DFT results

crystal  symmetry  system  functional  remark  result
LiCu2N2  I4/mmm  -  PET-OMat-S (machine-learned potential)  without LO-TO splitting  highest Γ-point phonon frequency 893 1/cm
Ge3 Si1 V8  P422, No. 89  on the lattice of Mo8SiGe3  DFT-HSE06  -  min. optical phonon freq. at Γ (imag. as negative) 59.68 1/cm
CdZn2STe2  Imm2  -  DD-PBE0  -  theoretical band-gap energy 1.52 eV
YSc2GaN4  Pmm2  -  r2SCAN+rVV10  -  reciprocal of the direction-averaged inverse hole effective mass 1.447 mₑ